Relaxed structures from a DFT study of SiH(NMe2)3 adsorbed on bare TiN(111), ending in Ti

They can include metastable forms and reference structures, such as a clean host or a free molecule. Learned potentials proposed many of the starting structures, and made any amorphous part.

A slab (C6H19N39O12SiTi48, net moment 4.3 μB), relaxed in r2SCAN+rVV10 with the first 48 atoms held:
125
Lattice="10.3475 0 0 -5.1737 8.9612 0 0 0 29" pbc="T T F"
O 1.725 0 5
O 6.898 0 5
O -0.862 1.494 5
O 4.311 1.494 5
O 1.725 2.987 5
O 6.898 2.987 5
O -0.862 4.481 5
O 4.311 4.481 5
O -3.449 5.974 5
O 1.725 5.974 5
O -0.862 7.468 5
O 4.311 7.468 5
Ti 3.449 0 5.95
Ti 8.623 0 5.95
Ti 0.862 1.494 5.95
Ti 6.036 1.494 5.95
Ti -1.725 2.987 5.95
Ti 3.449 2.987 5.95
Ti 0.862 4.481 5.95
Ti 6.036 4.481 5.95
Ti -1.725 5.974 5.95
Ti 3.449 5.974 5.95
Ti -4.311 7.468 5.95
Ti 0.862 7.468 5.95
N 0 0 7.17
N 5.174 0 7.17
N 2.587 1.494 7.17
N 7.761 1.494 7.17
N 0 2.987 7.17
N 5.174 2.987 7.17
N -2.587 4.481 7.17
N 2.587 4.481 7.17
N 0 5.974 7.17
N 5.174 5.974 7.17
N -2.587 7.468 7.17
N 2.587 7.468 7.17
Ti 1.725 0 8.389
Ti 6.898 0 8.389
Ti -0.862 1.494 8.389
Ti 4.311 1.494 8.389
Ti 1.725 2.987 8.389
Ti 6.898 2.987 8.389
Ti -0.862 4.481 8.389
Ti 4.311 4.481 8.389
Ti -3.449 5.974 8.389
Ti 1.725 5.974 8.389
Ti -0.862 7.468 8.389
Ti 4.311 7.468 8.389
N 3.447 0.005 9.625
N 8.63 0.005 9.625
N 0.859 1.496 9.632
N 6.041 1.497 9.624
N -1.723 2.986 9.625
N 3.447 2.987 9.631
N 0.861 4.481 9.627
N 6.039 4.479 9.625
N -1.723 5.974 9.625
N 3.456 5.977 9.625
N -4.309 7.472 9.627
N 0.863 7.468 9.624
Ti 2.585 7.473 10.849
Ti 5.167 0.002 10.851
Ti 2.573 1.489 10.874
Ti 7.77 1.488 10.879
Ti -0.002 2.996 10.868
Ti 5.17 2.984 10.865
Ti 2.584 4.485 10.867
Ti 7.767 4.467 10.865
Ti 0.001 5.972 10.866
Ti 5.189 5.97 10.867
Ti -2.586 7.468 10.857
Ti -5.162 8.96 10.875
N 6.907 0.007 12.065
N -0.859 1.493 12.103
N 4.313 1.505 12.077
N 1.727 3.001 12.09
N 6.888 2.99 12.083
N -0.864 4.485 12.098
N 4.313 4.472 12.074
N -3.443 5.962 12.067
N 1.727 5.985 12.074
N -0.859 7.474 12.068
N 4.313 7.464 12.069
N -3.449 8.959 12.114
Ti 3.481 0.029 13.18
Ti 6.047 1.49 13.198
Ti 3.432 2.984 13.222
Ti 8.617 2.989 13.222
Ti 0.851 4.505 13.243
Ti 6.024 4.489 13.2
Ti -1.754 6.006 13.185
Ti 3.461 5.96 13.177
Ti -4.302 7.488 13.248
Ti 0.895 7.511 13.162
Ti 0.817 1.526 13.269
Ti 3.49 8.945 13.251
N 5.213 8.834 14.742
H -3.201 7.747 14.834
H -1.657 3.173 15.129
H 8.271 0.294 15.19
Si -0.036 3.087 15.225
H -1.821 5.304 15.159
N 0.263 4.913 15.377
H -0.754 6.782 15.439
C -4.031 8.242 15.492
C 4.051 8.859 15.644
C -0.914 5.716 15.68
H 1.73 0.034 16.022
H 3.84 7.859 16.035
H 2.216 4.66 16.134
H 1.621 6.327 16.167
H 5.98 7.463 16.187
C 1.335 5.278 16.316
H 9.399 0.61 16.454
H 2.131 2.046 16.727
H -1.2 5.654 16.74
N 0.094 2.513 16.865
H 8.452 2.988 17.344
H 1.002 5.143 17.354
C 1.348 2.144 17.483
C -0.95 2.764 17.841
H 1.259 1.191 18.026
H 1.679 2.9 18.212
H 9.242 1.883 18.48
H -0.7 3.604 18.508

A slab (C6H19N39O12SiTi48, net moment 6.2 μB), relaxed in r2SCAN+rVV10 with the first 48 atoms held:
125
Lattice="10.3475 0 0 -5.1737 8.9612 0 0 0 29" pbc="T T F"
O 1.725 0 5
O 6.898 0 5
O -0.862 1.494 5
O 4.311 1.494 5
O 1.725 2.987 5
O 6.898 2.987 5
O -0.862 4.481 5
O 4.311 4.481 5
O -3.449 5.974 5
O 1.725 5.974 5
O -0.862 7.468 5
O 4.311 7.468 5
Ti 3.449 0 5.95
Ti 8.623 0 5.95
Ti 0.862 1.494 5.95
Ti 6.036 1.494 5.95
Ti -1.725 2.987 5.95
Ti 3.449 2.987 5.95
Ti 0.862 4.481 5.95
Ti 6.036 4.481 5.95
Ti -1.725 5.974 5.95
Ti 3.449 5.974 5.95
Ti -4.311 7.468 5.95
Ti 0.862 7.468 5.95
N 0 0 7.17
N 5.174 0 7.17
N 2.587 1.494 7.17
N 7.761 1.494 7.17
N 0 2.987 7.17
N 5.174 2.987 7.17
N -2.587 4.481 7.17
N 2.587 4.481 7.17
N 0 5.974 7.17
N 5.174 5.974 7.17
N -2.587 7.468 7.17
N 2.587 7.468 7.17
Ti 1.725 0 8.389
Ti 6.898 0 8.389
Ti -0.862 1.494 8.389
Ti 4.311 1.494 8.389
Ti 1.725 2.987 8.389
Ti 6.898 2.987 8.389
Ti -0.862 4.481 8.389
Ti 4.311 4.481 8.389
Ti -3.449 5.974 8.389
Ti 1.725 5.974 8.389
Ti -0.862 7.468 8.389
Ti 4.311 7.468 8.389
N 3.454 0.004 9.626
N 0.865 1.498 9.626
N 6.036 1.497 9.627
N -1.728 2.992 9.625
N 3.454 2.994 9.631
N 0.863 4.486 9.624
N 6.036 4.484 9.632
N -1.728 5.975 9.626
N 3.453 5.978 9.633
N -4.312 7.468 9.628
N 0.868 7.468 9.629
N 3.451 8.958 9.627
Ti 0.003 0.001 10.861
Ti 5.177 0.001 10.862
Ti 2.592 1.503 10.863
Ti 7.758 1.492 10.861
Ti -0.003 2.994 10.858
Ti 5.183 2.978 10.875
Ti 2.578 4.488 10.857
Ti 7.746 4.484 10.876
Ti -0.004 5.971 10.863
Ti 5.17 5.976 10.888
Ti -2.587 7.47 10.865
Ti 2.594 7.456 10.884
N 1.728 0.006 12.068
N 6.9 0.002 12.075
N -0.857 1.494 12.07
N 4.32 1.495 12.086
N 1.726 2.996 12.072
N 6.9 2.989 12.094
N -0.88 4.485 12.064
N 4.319 4.492 12.076
N -3.45 5.976 12.1
N 1.738 5.978 12.096
N -0.862 7.475 12.076
N 4.311 7.465 12.106
Ti 3.45 0.02 13.196
Ti 8.619 0.015 13.192
Ti 0.875 1.506 13.189
Ti 6.036 1.498 13.2
Ti -1.702 2.989 13.189
Ti 3.476 3.042 13.23
Ti 0.866 4.486 13.173
Ti -1.704 5.984 13.195
Ti -4.307 7.478 13.184
Ti 0.862 7.481 13.201
Ti 6.051 4.478 13.306
Ti 3.473 5.954 13.352
H 2.49 4.415 14.181
Si 4.526 4.508 15.428
N 6.333 4.533 15.628
H 5.296 7.519 15.583
H 3.075 1.979 15.654
N 3.682 6.125 15.665
H -3.402 6.573 15.743
H 6.233 2.422 15.901
H 7.87 3.114 15.927
H -2.143 5.387 16.042
H 3.728 8.202 15.993
H 1.782 6.914 16.115
C 4.374 7.325 16.135
C 6.827 3.277 16.228
H 1.865 5.144 16.18
C -3.206 5.611 16.211
C 2.405 6.061 16.407
C 3.202 2.317 16.69
N 3.928 3.56 16.745
H 2.197 2.411 17.128
H 3.734 1.515 17.224
H 4.627 7.259 17.205
H 6.788 3.328 17.325
H 6.985 5.694 17.296
H 2.581 6.111 17.489
C 4.177 3.994 18.103
H 4.733 4.935 18.119
H 4.766 3.249 18.659
H 3.241 4.15 18.658

A slab (C6H19N39O12SiTi48, net moment 6.5 μB), relaxed in r2SCAN+rVV10 with the first 48 atoms held:
125
Lattice="10.3475 0 0 -5.1737 8.9612 0 0 0 29" pbc="T T F"
O 1.725 0 5
O 6.898 0 5
O -0.862 1.494 5
O 4.311 1.494 5
O 1.725 2.987 5
O 6.898 2.987 5
O -0.862 4.481 5
O 4.311 4.481 5
O -3.449 5.974 5
O 1.725 5.974 5
O -0.862 7.468 5
O 4.311 7.468 5
Ti 3.449 0 5.95
Ti 8.623 0 5.95
Ti 0.862 1.494 5.95
Ti 6.036 1.494 5.95
Ti -1.725 2.987 5.95
Ti 3.449 2.987 5.95
Ti 0.862 4.481 5.95
Ti 6.036 4.481 5.95
Ti -1.725 5.974 5.95
Ti 3.449 5.974 5.95
Ti -4.311 7.468 5.95
Ti 0.862 7.468 5.95
N 0 0 7.17
N 5.174 0 7.17
N 2.587 1.494 7.17
N 7.761 1.494 7.17
N 0 2.987 7.17
N 5.174 2.987 7.17
N -2.587 4.481 7.17
N 2.587 4.481 7.17
N 0 5.974 7.17
N 5.174 5.974 7.17
N -2.587 7.468 7.17
N 2.587 7.468 7.17
Ti 1.725 0 8.389
Ti 6.898 0 8.389
Ti -0.862 1.494 8.389
Ti 4.311 1.494 8.389
Ti 1.725 2.987 8.389
Ti 6.898 2.987 8.389
Ti -0.862 4.481 8.389
Ti 4.311 4.481 8.389
Ti -3.449 5.974 8.389
Ti 1.725 5.974 8.389
Ti -0.862 7.468 8.389
Ti 4.311 7.468 8.389
N 3.451 0.004 9.626
N 8.628 0.009 9.629
N 0.865 1.497 9.632
N 6.041 1.498 9.627
N -1.722 2.991 9.633
N 3.447 2.987 9.627
N 0.859 4.477 9.629
N 6.036 4.485 9.626
N -1.722 5.974 9.629
N 3.451 5.977 9.624
N -4.31 7.475 9.627
N 0.864 7.468 9.626
Ti 2.582 4.486 10.847
Ti 0.01 0.007 10.877
Ti 5.176 0.001 10.859
Ti 2.586 1.497 10.878
Ti 7.761 1.506 10.876
Ti -0.008 2.974 10.884
Ti 5.169 2.984 10.863
Ti 7.761 4.476 10.87
Ti 0.007 5.97 10.869
Ti 5.171 5.982 10.865
Ti -2.585 7.464 10.864
Ti 2.593 7.47 10.862
N 1.728 0.005 12.093
N 6.898 0.007 12.077
N -0.86 1.499 12.102
N 4.313 1.491 12.074
N 1.722 2.978 12.097
N 6.904 2.994 12.093
N -0.877 4.478 12.081
N 4.312 4.486 12.068
N -3.438 5.976 12.08
N 1.737 5.997 12.071
N -0.858 7.469 12.072
N 4.323 7.48 12.071
Ti 3.467 0.004 13.194
Ti 6.021 1.511 13.195
Ti 3.461 3.023 13.201
Ti 0.873 4.473 13.187
Ti 6.034 4.497 13.197
Ti -1.702 5.994 13.207
Ti 3.443 5.972 13.191
Ti -4.304 7.462 13.2
Ti 0.862 7.479 13.201
Ti 3.45 8.948 13.18
Ti 0.869 1.498 13.315
Ti -1.708 3.011 13.302
H 2.587 4.5 14.166
Si 0.044 3.187 15.382
N 0.932 1.567 15.587
N 8.573 2.942 15.573
H 8.199 0.845 15.684
H 2.711 2.744 15.751
H 1.262 5.793 15.834
H 4.693 8.948 15.839
H 2.945 0.984 15.896
H 6.889 4.172 15.926
H -1.908 5.049 15.872
H 6.824 1.877 16.042
C 2.279 1.819 16.145
C 7.91 1.776 16.171
C 7.952 4.128 16.2
H -3.99 8.531 16.179
C 0.436 0.367 16.282
N 0.501 4.092 16.79
C 1.181 5.364 16.835
H 8.118 1.691 17.247
H 2.236 1.915 17.237
H 2.199 5.27 17.245
H -2.322 4.073 17.294
H 0.278 0.551 17.353
H 0.63 6.08 17.462
H -0.264 2.601 18.062
C 0.263 3.556 18.113
H 1.2 3.392 18.665
H -0.349 4.243 18.714

A slab (C6H19N39O12SiTi48, net moment 7.9 μB), relaxed in r2SCAN+rVV10 with the first 48 atoms held:
125
Lattice="10.3475 0 0 -5.1737 8.9612 0 0 0 29" pbc="T T F"
O 1.725 0 5
O 6.898 0 5
O -0.862 1.494 5
O 4.311 1.494 5
O 1.725 2.987 5
O 6.898 2.987 5
O -0.862 4.481 5
O 4.311 4.481 5
O -3.449 5.974 5
O 1.725 5.974 5
O -0.862 7.468 5
O 4.311 7.468 5
Ti 3.449 0 5.95
Ti 8.623 0 5.95
Ti 0.862 1.494 5.95
Ti 6.036 1.494 5.95
Ti -1.725 2.987 5.95
Ti 3.449 2.987 5.95
Ti 0.862 4.481 5.95
Ti 6.036 4.481 5.95
Ti -1.725 5.974 5.95
Ti 3.449 5.974 5.95
Ti -4.311 7.468 5.95
Ti 0.862 7.468 5.95
N 0 0 7.17
N 5.174 0 7.17
N 2.587 1.494 7.17
N 7.761 1.494 7.17
N 0 2.987 7.17
N 5.174 2.987 7.17
N -2.587 4.481 7.17
N 2.587 4.481 7.17
N 0 5.974 7.17
N 5.174 5.974 7.17
N -2.587 7.468 7.17
N 2.587 7.468 7.17
Ti 1.725 0 8.389
Ti 6.898 0 8.389
Ti -0.862 1.494 8.389
Ti 4.311 1.494 8.389
Ti 1.725 2.987 8.389
Ti 6.898 2.987 8.389
Ti -0.862 4.481 8.389
Ti 4.311 4.481 8.389
Ti -3.449 5.974 8.389
Ti 1.725 5.974 8.389
Ti -0.862 7.468 8.389
Ti 4.311 7.468 8.389
N 3.446 0.006 9.62
N 8.629 0.008 9.63
N 0.861 1.501 9.633
N 6.041 1.499 9.621
N -1.718 2.99 9.633
N 3.445 2.991 9.63
N 0.861 4.478 9.634
N 6.042 4.484 9.626
N -1.722 5.972 9.63
N 3.449 5.973 9.627
N -4.312 7.474 9.626
N 0.864 7.465 9.621
Ti 5.173 0.001 10.844
Ti 0.008 0.01 10.88
Ti 2.579 1.491 10.866
Ti 7.763 1.504 10.864
Ti 0.001 2.989 10.912
Ti 5.171 2.991 10.857
Ti -2.582 4.471 10.881
Ti 2.577 4.484 10.88
Ti 0.008 5.97 10.865
Ti 5.175 5.975 10.856
Ti -2.589 7.465 10.858
Ti 2.591 7.47 10.859
N 1.727 -0.001 12.086
N 6.902 0.008 12.054
N -0.852 1.498 12.108
N 4.309 1.499 12.055
N 1.723 2.999 12.106
N 6.897 2.993 12.086
N -0.864 4.477 12.106
N 4.307 4.485 12.072
N -3.444 5.973 12.073
N 1.729 5.979 12.087
N -0.858 7.466 12.055
N 4.317 7.476 12.073
Ti 6.019 1.492 13.168
Ti 3.473 2.994 13.202
Ti 6.028 4.494 13.196
Ti -1.728 6 13.201
Ti 3.463 5.993 13.196
Ti -4.303 7.462 13.196
Ti 0.869 7.5 13.17
Ti -1.698 8.958 13.169
Ti 3.441 8.953 13.203
Ti 0.901 1.52 13.299
Ti 8.627 2.957 13.298
Ti 0.833 4.505 13.299
H 9.018 0.515 15.316
H 2.82 3.074 15.321
H -1.474 5.391 15.318
N 1.28 1.606 15.506
N 8.515 2.583 15.505
N 0.568 4.792 15.505
Si 0.005 2.994 15.557
H 7.311 0.855 15.743
H 3.377 1.427 15.755
H -0.327 6.698 15.751
C 8.347 1.177 15.896
C 2.579 2.164 15.903
C -0.566 5.639 15.899
H 7.474 4.362 16.058
H 2.63 4.804 16.056
H -4.915 8.773 16.052
C 1.077 0.442 16.393
H 6.621 2.865 16.365
C 7.608 3.337 16.394
C 1.676 5.199 16.394
H 1.76 6.29 16.368
H -3.193 8.786 16.367
H 8.617 1.015 16.951
H 2.579 2.481 16.957
H -0.841 5.482 16.954
H 0.006 2.994 17.098
H 0.893 0.768 17.426
H 7.981 3.329 17.428
H 1.483 4.878 17.427

A slab (C6H19N39O12SiTi48, net moment 4.2 μB), relaxed in rev-vdW-DF2 with the first 48 atoms held:
125
Lattice="10.362 0 0 -5.181 8.9737 0 0 0 29.0406" pbc="T T F"
O 1.727 0 5.007
O 6.908 0 5.007
O -0.863 1.496 5.007
O 4.317 1.496 5.007
O 1.727 2.991 5.007
O 6.908 2.991 5.007
O -0.863 4.487 5.007
O 4.317 4.487 5.007
O -3.454 5.982 5.007
O 1.727 5.982 5.007
O -0.863 7.479 5.007
O 4.317 7.479 5.007
Ti 3.454 0 5.958
Ti 8.635 0 5.958
Ti 0.863 1.496 5.958
Ti 6.045 1.496 5.958
Ti -1.727 2.991 5.958
Ti 3.454 2.991 5.958
Ti 0.863 4.487 5.958
Ti 6.045 4.487 5.958
Ti -1.727 5.982 5.958
Ti 3.454 5.982 5.958
Ti -4.317 7.479 5.958
Ti 0.863 7.479 5.958
N 0 0 7.18
N 5.181 0 7.18
N 2.591 1.496 7.18
N 7.772 1.496 7.18
N 0 2.991 7.18
N 5.181 2.991 7.18
N -2.591 4.487 7.18
N 2.591 4.487 7.18
N 0 5.982 7.18
N 5.181 5.982 7.18
N -2.591 7.479 7.18
N 2.591 7.479 7.18
Ti 1.727 0 8.401
Ti 6.908 0 8.401
Ti -0.863 1.496 8.401
Ti 4.317 1.496 8.401
Ti 1.727 2.991 8.401
Ti 6.908 2.991 8.401
Ti -0.863 4.487 8.401
Ti 4.317 4.487 8.401
Ti -3.454 5.982 8.401
Ti 1.727 5.982 8.401
Ti -0.863 7.479 8.401
Ti 4.317 7.479 8.401
N 3.452 0.004 9.631
N 8.641 0.006 9.639
N 0.864 1.503 9.642
N 6.049 1.501 9.632
N -1.721 2.993 9.642
N 3.451 2.995 9.639
N 0.861 4.485 9.643
N 6.049 4.49 9.636
N -1.726 5.98 9.639
N 3.453 5.982 9.637
N -4.318 7.483 9.637
N 0.865 7.476 9.632
Ti 0.008 0.012 10.894
Ti 5.181 0.001 10.856
Ti 2.588 1.495 10.876
Ti 7.773 1.502 10.876
Ti 0.001 2.992 10.912
Ti 5.182 2.994 10.871
Ti -2.584 4.478 10.895
Ti 2.579 4.49 10.894
Ti 0.005 5.981 10.875
Ti 5.182 5.983 10.866
Ti -2.593 7.478 10.87
Ti 2.592 7.479 10.873
N 6.914 0.006 12.085
N -0.852 1.496 12.133
N 4.315 1.502 12.086
N 1.727 3.004 12.13
N 6.903 2.998 12.116
N -0.868 4.484 12.128
N 4.314 4.493 12.095
N -3.452 5.98 12.097
N 1.733 5.99 12.117
N -0.861 7.474 12.086
N 4.324 7.484 12.096
N -3.449 8.97 12.115
Ti 6.024 1.491 13.171
Ti 3.481 3.007 13.22
Ti 6.032 4.501 13.204
Ti -1.743 6.003 13.219
Ti 3.47 6 13.206
Ti -4.31 7.469 13.206
Ti 0.868 7.513 13.173
Ti -1.698 8.966 13.17
Ti 3.455 8.956 13.221
Ti 0.907 1.526 13.281
Ti 8.643 2.952 13.28
Ti 0.824 4.512 13.278
H 9.229 0.46 15.186
H 2.773 3.277 15.186
H -1.612 5.267 15.195
N 1.382 1.662 15.467
N 8.526 2.471 15.467
Si 0.008 3.003 15.504
N 0.482 4.867 15.464
H 7.438 0.633 15.555
H 3.518 1.64 15.559
H -0.567 6.728 15.568
C 8.45 1.035 15.766
C 2.664 2.316 15.767
C -0.723 5.65 15.775
H 7.442 4.19 16.135
H 2.517 4.952 16.119
H -4.74 8.836 16.139
H 6.61 2.646 16.34
H 1.587 6.437 16.348
H -2.988 8.895 16.347
C 1.271 0.526 16.406
C 7.596 3.138 16.402
C 1.529 5.335 16.398
H 8.692 0.814 16.827
H 2.732 2.639 16.827
H -1.03 5.544 16.836
H 0.009 3.009 17.049
H 1.142 0.887 17.445
H 7.97 3.068 17.443
H 1.29 5.034 17.437

A slab (C6H19N39O12SiTi48, net moment 5.7 μB), relaxed in vdW-DF2 with the first 48 atoms held:
125
Lattice="10.6041 0 0 -5.3021 9.1834 0 0 0 29.7192" pbc="T T F"
O 1.768 0 5.124
O 7.069 0 5.124
O -0.883 1.531 5.124
O 4.418 1.531 5.124
O 1.768 3.061 5.124
O 7.069 3.061 5.124
O -0.883 4.592 5.124
O 4.418 4.592 5.124
O -3.535 6.122 5.124
O 1.768 6.122 5.124
O -0.883 7.653 5.124
O 4.418 7.653 5.124
Ti 3.534 0 6.098
Ti 8.837 0 6.098
Ti 0.883 1.531 6.098
Ti 6.186 1.531 6.098
Ti -1.768 3.061 6.098
Ti 3.534 3.061 6.098
Ti 0.883 4.592 6.098
Ti 6.186 4.592 6.098
Ti -1.768 6.122 6.098
Ti 3.534 6.122 6.098
Ti -4.418 7.653 6.098
Ti 0.883 7.653 6.098
N 0 0 7.348
N 5.302 0 7.348
N 2.651 1.531 7.348
N 7.953 1.531 7.348
N 0 3.061 7.348
N 5.302 3.061 7.348
N -2.651 4.592 7.348
N 2.651 4.592 7.348
N 0 6.122 7.348
N 5.302 6.122 7.348
N -2.651 7.653 7.348
N 2.651 7.653 7.348
Ti 1.768 0 8.597
Ti 7.069 0 8.597
Ti -0.883 1.531 8.597
Ti 4.418 1.531 8.597
Ti 1.768 3.061 8.597
Ti 7.069 3.061 8.597
Ti -0.883 4.592 8.597
Ti 4.418 4.592 8.597
Ti -3.535 6.122 8.597
Ti 1.768 6.122 8.597
Ti -0.883 7.653 8.597
Ti 4.418 7.653 8.597
N 3.532 0.006 9.853
N 8.842 0.009 9.862
N 0.881 1.54 9.871
N 6.192 1.535 9.853
N -1.758 3.063 9.871
N 3.528 3.064 9.862
N 0.88 4.586 9.871
N 6.193 4.593 9.855
N -1.763 6.118 9.862
N 3.532 6.12 9.856
N 0.884 7.649 9.854
N -4.419 7.66 9.855
Ti 0.016 0.013 11.142
Ti 5.302 0.001 11.105
Ti 2.637 1.523 11.136
Ti 7.955 1.548 11.136
Ti 5.301 3.062 11.11
Ti 2.634 4.601 11.142
Ti 7.955 4.573 11.142
Ti 0.015 6.114 11.136
Ti 5.303 6.123 11.111
Ti -2.651 7.652 11.111
Ti 2.652 7.654 11.112
Ti 0 3.062 11.2
N 1.77 0.002 12.408
N 7.073 0.007 12.359
N -0.876 1.541 12.421
N 4.415 1.534 12.361
N 1.76 3.065 12.419
N 7.07 3.065 12.408
N -0.879 4.586 12.419
N 4.415 4.596 12.363
N -3.532 6.121 12.364
N 1.769 6.125 12.41
N -0.879 7.65 12.36
N 4.423 7.658 12.363
Ti 6.161 1.528 13.485
Ti 3.566 3.074 13.485
Ti 6.166 4.606 13.498
Ti -1.785 6.149 13.485
Ti 3.556 6.145 13.499
Ti -4.409 7.636 13.499
Ti 0.893 7.689 13.486
Ti -1.739 9.171 13.483
Ti 3.53 9.161 13.486
Ti 0.901 1.545 13.661
Ti -1.763 3.052 13.66
Ti 0.872 4.602 13.66
N 1.127 1.433 15.933
N 8.633 2.905 15.934
Si 0.005 3.068 15.944
N 0.857 4.863 15.93
H 8.558 0.757 16.002
H 3.023 2.445 16.007
H -0.968 5.999 16.003
H 2.919 4.354 16.261
H -2.56 4.945 16.265
H 4.96 9.082 16.259
H 3.065 0.763 16.506
H 7.082 1.564 16.504
C 8.175 1.62 16.545
C 2.468 1.681 16.548
C -0.028 5.901 16.544
H 0.469 6.877 16.502
C 0.568 0.278 16.711
H 6.842 3.748 16.704
C 7.915 3.966 16.714
C 2.136 4.954 16.71
H 2.482 5.993 16.701
H -4.006 8.644 16.702
H 0.008 3.073 17.47
H 8.49 1.543 17.597
H 2.373 1.989 17.6
H -0.248 5.665 17.596
H 0.373 0.564 17.754
H 8.26 3.988 17.758
H 1.983 4.644 17.753

A slab (C6H19N39O12SiTi48, net moment 4.2 μB), relaxed in rev-vdW-DF2 with the first 48 atoms held:
125
Lattice="10.362 0 0 -5.181 8.9737 0 0 0 29.0406" pbc="T T F"
O 1.727 0 5.007
O 6.908 0 5.007
O -0.863 1.496 5.007
O 4.317 1.496 5.007
O 1.727 2.991 5.007
O 6.908 2.991 5.007
O -0.863 4.487 5.007
O 4.317 4.487 5.007
O -3.454 5.982 5.007
O 1.727 5.982 5.007
O -0.863 7.479 5.007
O 4.317 7.479 5.007
Ti 3.454 0 5.958
Ti 8.635 0 5.958
Ti 0.863 1.496 5.958
Ti 6.045 1.496 5.958
Ti -1.727 2.991 5.958
Ti 3.454 2.991 5.958
Ti 0.863 4.487 5.958
Ti 6.045 4.487 5.958
Ti -1.727 5.982 5.958
Ti 3.454 5.982 5.958
Ti -4.317 7.479 5.958
Ti 0.863 7.479 5.958
N 0 0 7.18
N 5.181 0 7.18
N 2.591 1.496 7.18
N 7.772 1.496 7.18
N 0 2.991 7.18
N 5.181 2.991 7.18
N -2.591 4.487 7.18
N 2.591 4.487 7.18
N 0 5.982 7.18
N 5.181 5.982 7.18
N -2.591 7.479 7.18
N 2.591 7.479 7.18
Ti 1.727 0 8.401
Ti 6.908 0 8.401
Ti -0.863 1.496 8.401
Ti 4.317 1.496 8.401
Ti 1.727 2.991 8.401
Ti 6.908 2.991 8.401
Ti -0.863 4.487 8.401
Ti 4.317 4.487 8.401
Ti -3.454 5.982 8.401
Ti 1.727 5.982 8.401
Ti -0.863 7.479 8.401
Ti 4.317 7.479 8.401
N 3.455 0.003 9.637
N 8.641 0.009 9.64
N 0.867 1.5 9.643
N 6.05 1.5 9.637
N -1.724 2.995 9.643
N 3.453 2.991 9.64
N 0.86 4.483 9.641
N 6.044 4.49 9.637
N -1.726 5.982 9.641
N 3.456 5.986 9.636
N -4.317 7.485 9.639
N 0.865 7.478 9.636
Ti 0.011 0.01 10.891
Ti 5.185 0.001 10.87
Ti 2.591 1.496 10.89
Ti 7.772 1.509 10.887
Ti -0.007 2.979 10.899
Ti 5.179 2.989 10.876
Ti 2.584 4.493 10.864
Ti 7.769 4.481 10.885
Ti 0.008 5.98 10.878
Ti 5.18 5.99 10.876
Ti -2.591 7.477 10.876
Ti 2.596 7.482 10.873
N 1.731 0.004 12.125
N 6.911 0.006 12.102
N -0.858 1.503 12.128
N 4.322 1.494 12.1
N 1.722 2.979 12.116
N 6.911 2.998 12.126
N -0.877 4.483 12.1
N 4.321 4.49 12.095
N -3.446 5.985 12.105
N 1.735 6.005 12.096
N -0.862 7.478 12.098
N 4.325 7.494 12.1
Ti 3.478 0.001 13.199
Ti 6.028 1.507 13.195
Ti 3.457 3.027 13.215
Ti 0.875 4.478 13.202
Ti 6.039 4.505 13.206
Ti -1.711 5.994 13.211
Ti 3.445 5.975 13.201
Ti -4.31 7.471 13.206
Ti 0.862 7.491 13.204
Ti 3.455 8.964 13.19
Ti 0.871 1.496 13.313
Ti -1.709 3.007 13.298
H 2.589 4.506 14.2
Si 0.009 3.139 15.385
H 8.242 0.745 15.616
N 0.954 1.536 15.596
N 8.541 2.867 15.573
H 2.702 2.774 15.755
H 1.125 5.794 15.816
H 4.748 8.896 15.848
H 2.995 1.009 15.886
H 6.82 4.058 15.935
H -1.998 4.968 15.932
H 6.804 1.724 15.955
C 7.899 1.662 16.116
C 2.299 1.826 16.149
C 7.888 4.023 16.23
H -3.926 8.502 16.168
C 0.489 0.317 16.288
N 0.444 4.064 16.802
C 1.065 5.371 16.831
H 8.074 1.55 17.206
H 2.095 5.332 17.244
H 2.266 1.913 17.252
H 7.94 3.935 17.333
H 0.34 0.489 17.372
H 0.477 6.076 17.453
H -0.268 2.545 18.089
C 0.228 3.526 18.132
H 1.179 3.399 18.688
H -0.412 4.2 18.737
